Ge-centred dangling bond with Si₂Ge back-bonds near the SiO2/Si0.5Ge0.5(001) interface with Si0.5Ge0.5 at its own relaxed lattice constant, 0.9 Å into the Si0.5Ge0.5 from interface 1, total charge 0, reaction: Ge• + NH3 → Ge-NH2 + H; DFT (r2SCAN) (remark: one path at one site in one model; the bonds that change differ from those named; the released atom ends up bonded, not free; not checked against measurements); activation energy of the reverse reaction 0.09 eV
antipolar orthorhombic Pbca HfO2 with 3.12% uncompensated O vacancies on the O sites, coherent with the polar phase's (111) plane at 0% biaxial strain, in its own energetically preferred orientation, Hf32O62 simulation cell; HSE06 on r2SCAN+rVV10 geometries (remark: not checked against measurements); energy difference from the polar Pca2_1 film, E − E_film(Pca2_1) -14.7 meV per formula unit
wurtzite aluminium nitride (space group P63mc), Au replacing Al (AuAl), N↑ − N↓ equivalent to 2 μB at q = +2 and 3 μB at q = +1; hybrid DFT (HSE06) (remark: such values missed their lab check); reorganisation energy λ for q = +2, starting at the q = +1 equilibrium geometry 0.56 eV; Huang–Rhys factor on the q = +2 potential energy surface, starting from the q = +1 structure 24; ħω_eff, charge state q = +2, along the +2/+1 configuration coordinate 16 meV; reorganisation energy λ for q = +1, starting at the q = +2 equilibrium geometry 0.87 eV; Huang–Rhys factor on the q = +1 potential energy surface, starting from the q = +2 structure 33; ħω_eff, charge state q = +1, along the +2/+1 configuration coordinate 22 meV
bixbyite In2O3 (space group Ia-3), Ga on In's site next to N on O's site, in its lowest form at each charge; hybrid DFT (HSE06) (remark: not checked against measurements); trace of the relaxation volume tensor for q = -1, E_F at the VBM -4.8 Å^3; relaxation volume ΔV_rel of the -1 charge state, Fermi energy at the conduction band edge -10.8 Å^3; minimum dE_f/dε over defect orientations for biaxial tensile strain in the (001) plane, q = -1, E_F at the VBM 50 meV/%; (dE_f/dε_∥)_max over orientations, (001) biaxial strain, tension positive, q = -1, E_F = E_VBM 56 meV/%; dE_f/dε for uniaxial stress ∥ [110] (ε > 0 in tension, q = -1, E_F = E_VBM, min. over orientations) 7 meV/%; max. dE_f/dε over orientations (uniaxial stress ∥ [110], tensile ε > 0, q = -1, E_F = E_VBM) 27 meV/%
amorphous ternary oxide containing indium and gallium in a mole ratio of 2 to 1, In atom (neighbours O at 2.14, 2.14, 2.19, 2.20 and 2.39 Å; H at 1.78 Å; nearest metal In at 2.97 Å; 1.78 Å from the defect) at interstitial H (charge -1; as H on metal; nearest metals In at 1.8 Å, In at 1.9 Å, In at 2.9 Å, In at 3.0 Å and Ga at 3.7 Å); HSE06 ΔSCF on r2SCAN geometries (remark: not checked against measurements; a learned potential made the glass; usually not the lowest form at this charge; without the cell's charged background, about 0.2 eV higher per unit of positive charge); In 3d XPS binding energy shift vs. the mean over In atoms in the defect-free film -0.40 eV
P21/c-phase HfO2 with 3.12% of cation sites Al, 3.12% of cation sites Y and 1.56% of O sites vacant to compensate charge, fully relaxed, single Hf30AlYO63 SQS; DFT (LDA) (remark: not checked against measurements); orientationally averaged ε_∞ 4.90
gaseous SbF5, name: antimony pentafluoride; binary-encounter-Bethe (BEB) theory on G0W0 levels//ωB97X-D3(BJ) (remark: not checked against measurements); total EI cross section (20 eV) 0.896 Å²; total EI cross section (30 eV) 3.60 Å²; total EI cross section (50 eV) 6.64 Å²; total EI cross section (70 eV) 7.99 Å²; total EI cross section (100 eV) 8.65 Å²; total EI cross section (200 eV) 8.02 Å²
Sr-doped polar orthorhombic Hf0.5Zr0.5O2 (Pca2₁) with Sr on 6.25% of cation sites and charge-compensating vacancies on 3.12% of O sites, (111) film under 0% biaxial strain, one quasirandom Hf15Zr15Sr2O62 supercell, lowest of the unconstrained polarization-reversal paths found, 32 f.u. reversed; DFT-PBEsol (remark: not checked against measurements); polarisation switching barrier 26.4 meV per formula unit
silicon-doped GaAlAs2 (P-4m2) containing 6.8×10²⁰ cm⁻³ of substitutional Si_Ga (6.25% of that sublattice), neutral dopants arranged periodically in an ordered alloy, fixed undoped r2SCAN cell, without spin-orbit interaction; DFT (r2SCAN) (remark: the same calculation in HSE06 missed its lab check); calculated ΔE_g (undoped host, same electron density, jellium background) -0.003 eV
reaction AlH(hfac)* → AlH* + hfac* on Al/Cu-terminated θ-CuAl2(101), hfac: hexafluoroacetylacetonate; harmonic transition-state theory on rev-vdW-DF2 (remark: this method missed its lab check on barriers; the saddle has no imaginary mode on a rigid slab); log10 k_fwd (s⁻¹) at 200 °C -1.3; log10 k_fwd (s⁻¹) at 300 °C 1.3; log10 k_fwd (s⁻¹) at 400 °C 3.2
isolated Zn adatom at a close-packed step edge of Nb(110); transition-state theory on PBEsol (remark: the same calculation in r2SCAN+rVV10 missed its lab check on barriers; only a scale, as the barrier is under 3 kT); on-terrace surface-diffusion hopping rate per path at 400 °C 1.1e+11 s⁻¹
O_i near the SiO2/GaN interfaces (polar faces of GaN), 3.0 Å into the GaN from interface 1, the Ga face, (0001), of GaN against SiO2, bonded to 4 Ga at charge +2, bonded to 3 Ga + 1 N at charge 0; HISS (remark: one site in one model; includes a wider rearrangement of the stack; the defect moves or rebonds away from this site; the same calculation in HSE06 missed its lab check); effective correlation energy U (negative for negative-U behavior), charge state +1 1.01 eV
indium(III) arsenide (space group F-43m), constant hydrostatic P = 8 GPa, tension ∥ [100], other σ_ij relaxed, σ and ε referenced to the state under P alone; DFT (r2SCAN); lateral strain in the [010] direction at 1% elongation -0.4 %; lateral strain in the [010] direction at 2.5% elongation -1.0 %; lateral strain in the [010] direction at 5% elongation -2.0 %; lateral strain in the [010] direction at 7.5% elongation -2.9 %; lateral strain in the [010] direction at 10% elongation -3.8 %; lateral strain in the [010] direction at 12.5% elongation -4.6 %
ScAl (space group Pm-3m), Ni replacing Al (NiAl), chemical potentials bounded by the elemental phases or spontaneous vacancy formation, competing compounds not considered; DFT (r2SCAN) (remark: not checked against measurements); dissolution energy of Ni from bulk Ni (Sc-rich) -0.78 eV; dissolution energy of Ni from bulk Ni (Al-rich) 0.20 eV
amorphous ternary oxide containing gallium and zinc in a mole ratio of 1 to 1, O atom (neighbours Ga at 1.79 Å (which has 4 O), Zn at 1.96 Å (4 O), Zn at 1.99 Å (4 O)), non-defective cell, melt-quench realization 4; r2SCAN ΔSCF (remark: not checked against measurements; a learned potential made the glass); O 1s XPS binding energy shift vs. the mean over O atoms in the defect-free film -0.56 eV
bare Ni(111) surface, ordered monolayer of the alcohol C10H5F17O (R-OH → RO* + ½ H2, R = 1H,1H,2H,2H-perfluorodecyl); optB88-vdW on rev-vdW-DF2 geometries (remark: not checked against measurements; a small difference, which magnifies errors); ΔE per added molecule (2.40 → 2.75 molecules/nm², ΔE < 0 favorable) -1.3 eV; ΔE per added molecule (2.75 → 3.21 molecules/nm², ΔE < 0 favorable) -2.4 eV
In-Ga-Zn oxide (amorphous, 2:1:3 metal atomic ratio), In atom (bonded to 6 O; 3.69 Å from the defect) at an O vacancy holding one H (charge -1; as H on metal; the missing O was bonded to 2 In and 1 Ga; nearest metals Ga at 2.0 Å, In at 2.4 Å, In at 2.4 Å, Zn at 3.1 Å and Ga at 3.1 Å); DFT (r2SCAN) (remark: not checked against measurements; a learned potential made the glass; it may ionize in a larger cell; metals trap two of the electrons, and in HSE06 such forms are almost never as stable as charge +1; includes a lasting rearrangement of the glass; without the cell's charged background, about 0.2 eV higher per unit of positive charge; with the core hole its sign may differ); In 1s binding energy shift in the initial-state approximation, relative to the In mean in the pristine film -0.09 eV; change in the atom's initial-state In 1s binding energy on introducing the defect -0.04 eV
Ta3N5 in non-crystalline form, reaction Ta-N + H2 → Ta-H + H-N of one molecule with one Ta-N bond, one representative 2.15 Å bond, the attacked tantalum having 6 N neighbours and the leaving N having 4 Ta neighbours at 77°, 103° and 163° from the bond, in the reacted configuration; r2SCAN+rVV10 (remark: a learned potential made the glass; the attacked bond doesn't fully break); q_Bader(attacked Ta) 2.50 e; Bader charge on the leaving N atom -1.55 e; Bader charge on the attacking H atom of the molecule -0.41 e; Bader charge q(H) of the transferred atom 0.39 e
monoclinic HfO2, space group P21/c, with Al on 6.25% and Ta on 6.25% of cation sites, on a (001) polar-phase template at 0% epitaxial strain, in its own energetically favored orientation, one Hf28Al2Ta2O64 quasirandom configuration; DFT-PBEsol (remark: not checked against measurements); energy difference from the polar Pca2_1 film, E − E_film(Pca2_1) -45.6 meV per formula unit
dissociation of adsorbed MoBr4 into adsorbed MoBr3 and Br on O-precovered Mo(110) (10.7 O atoms per nm²), in-plane cell area 1.12 nm²; RPBE//rev-vdW-DF2 (remark: a bond is so stretched that an adsorbate may be little more than its pieces; the layer rearranges into a higher form than its reference, and a lower one may exist; it may split as it lands; the layer has a lower arrangement that the search missed); activation energy from the adsorbed reactant 0.06 eV
dissociation of adsorbed Mo(PF3)4 into adsorbed Mo(PF3)3 and PF3 on the (110) surface of tetragonal MoSi2, Mo/Si-terminated; optB88-vdW//rev-vdW-DF2 (remark: this method puts whole depositions too far uphill; a ligand is bound by another atom than usual); reaction energy E_rxn, non-interacting separate adsorbates -1.18 eV
Al(C2H5)3/CoAl(110) adsorption system (Al/Co-terminated, precovered with 17.6 Co atoms nm⁻²), in-plane cell area 0.91 nm²; r2SCAN+rVV10//rev-vdW-DF2 (remark: the same calculation in rev-vdW-DF2 missed its lab check on clean surfaces; the energy of spin polarization is rev-vdW-DF2's; an adsorbed state may be short-lived; it may split as it lands; the slab's lower magnetic state isn't used); chemisorption or physisorption energy (negative if bound) -2.64 eV
alpha-aluminium oxide (space group R-3c), Mg–Mg complex (MgAl–MgAl), charge -1, spin 1/2, about C1 symmetry, nucleus: O with 4 Al at 1.85 to 1.99 Å, 2.62 Å from the atom with the most spin; r2SCAN on HSE06 geometries; e²qQ/h for ¹⁷O 2.08 MHz; local spin population from Voronoi analysis 0.026 electrons
(2×1)-reconstructed Si(100) surface with one Si–NH2 and one Si–H per dimer, all Si–NH2 on the same side of the row, N atom (in N2, which has no bond to the surface; bonded to N; one of 2 alike) of reacted N2O (split into N2 (with no bond to the surface) and O (on Si)), adsorption density 0.85 nm⁻²; r2SCAN on r2SCAN+rVV10 geometries (remark: other products may be lower); ground-state Bader charge of N -0.06 e
bare germanium (001) wafer surface, 2×1 reconstructed, reaction Si3H8(g) → Si3H7* + H* (dissociative adsorption) at neighbouring atoms of two dimers in one row (bare Ge and bare Ge), A = 2.56 nm² per surface cell; r2SCAN+rVV10 (remark: not checked against measurements); pre-reaction adsorption energy, negative when bound -0.79 eV; overall reaction energy, from the separated reactants to the product -1.81 eV
protolysis of Ta(N(CH3)2)5 by CH3OH in the gas phase, giving Ta(N(CH3)2)4(CH3O) and HN(CH3)2; r2SCAN-D4//ωB97X-D3(BJ) (remark: the same calculation in ωB97M-V missed its lab check on activation energies); enthalpy of activation at 298 K (singlet pathway, from separated reactants) -26.6 kJ/mol
amorphous In-Ga-Zn oxide (In:Ga:Zn = 2:1:2), O atom (bonded to 2 In and 2 Zn; 3.14 Å from the defect) at an O vacancy holding one H (charge -1; as H on metal; the missing O was bonded to 3 In and 1 Ga; nearest metals Ga at 1.8 Å, In at 2.2 Å, In at 2.4 Å, In at 2.5 Å and Ga at 3.4 Å); LAK on r2SCAN geometries (remark: such values missed their lab check; a learned potential made the glass; it may ionize in a larger cell; metals trap two of the electrons, and in HSE06 such forms are almost never as stable as charge +1; the sign means little, as η is near 1); nuclear quadrupole coupling constant C_Q of ¹⁷O -1.77 MHz
SiCl3OC(CH3)(CHC(CH3)(O)) adsorbed on Ni/Si-terminated NiSi(010) (axes b < a < c); detailed balance with unit sticking on rev-vdW-DF2 (remark: this method missed its lab check on binding energies; a lower, chelated state may have been missed); log10 of the desorption rate constant in s⁻¹ at 200 °C -5.3; log10 of the desorption rate constant in s⁻¹ at 300 °C -0.9; log10 of the desorption rate constant in s⁻¹ at 400 °C 2.2
amorphous ternary oxide containing gallium and zinc in a mole ratio of 5 to 1, O atom (neighbours Ga at 1.83 Å (which has 4 O), Ga at 1.97 Å (4 O), Zn at 2.01 Å (4 O); H at 2.08 Å; 2.08 Å from the defect) at interstitial H (charge 0; as unbonded H; nearest metals Zn at 2.4 Å, Ga at 2.6 Å, Ga at 2.7 Å, Ga at 2.7 Å and Ga at 2.8 Å); LAK on r2SCAN geometries (remark: a learned potential made the glass; this form is never the stable one in HSE06); one-third of the trace of the ¹⁷O hyperfine tensor -76.0 MHz; principal ¹⁷O hyperfine coupling constant of smallest magnitude -53.0 MHz; intermediate-magnitude principal value of the ¹⁷O hyperfine tensor -54.0 MHz; oxygen-17 principal hyperfine parameter A of largest magnitude -119 MHz
ferroelectric Pca2_1 ZrO2(001) film sandwiched between Ru(0001) electrodes under short-circuit conditions, 8 cation layers thick, hcp Ru strained to match the film, abrupt interfaces, single domain, polarization relative to cubic fluorite; r2SCAN+rVV10 (remark: this method missed its lab check; the electrode is strained by up to 5.5%; includes any change in the interface's bonding); change in electron Schottky barrier height on polarization reversal (P away from minus toward the electrode) -0.47 eV; effective screening length -0.034 Å
Zn2SiO4 in non-crystalline form, reaction Si-O + NH3 → Si-NH2 + H-O of one molecule with one Si-O bond, single typical site, bond length 1.64 Å, target Si coordination: 4 O, leaving O coordination: 1 Si and 2 Zn, angles to the bond at O: 121°, 125°; rev-vdW-DF2 on r2SCAN+rVV10 geometries (remark: the same calculation in r2SCAN+rVV10 missed its lab check on reaction energies; a learned potential made the glass; other bonds change too; the search is unsure in glasses with a metal); energy of reaction from the separated gas molecule and glass, negative when energetically favored 1.41 eV
single Fe atom on freestanding 1T-HfS2 monolayer with two S vacancies at nearest sites on opposite faces, at the saddle point for penetration through the sheet; r2SCAN+rVV10; sheet deformation energy 0.32 eV